Calculated properties

* Pr2 Se5 U1 (100) in Pnma, terminated by a half-occupied layer of Se over U, from the bulk band edges: r2SCAN+rVV10 (remark: 4f levels left out) valence band maximum below the vacuum level 4.42 eV